Calculated properties

r2SCAN ΔSCF on r2SCAN+rVV10 geometries predicts that a surface Ge atom (bonded to 3 Ge, and to Si of the adsorbate; 0.4 Å below the adsorbate-free surface's top heavy atom; one of 2 alike) beside reacted Si2H6 (split into 2 × SiH3 (on Ge)) on bare Ge(100) in the p(2×2) buckled-dimer reconstruction (coverage = 0.78/nm2) (remark: its lab check passed, but had no case like this; a 3p hole stands in for the 3d one; other products may be lower) has a Ge 3d5/2 binding energy (referenced to the vacuum level of the adsorbate-free surface, calibrated to one measured line) of 33.67 eV, a binding energy offset of the germanium 3d5/2 photoemission peak from the substrate's own peak of -0.13 eV, a ΔBE_initial(Ge 3d5/2) vs. substrate peak of -0.25 eV and a core-hole screening contribution to the Ge 3d5/2 BE shift relative to the substrate signal of 0.12 eV.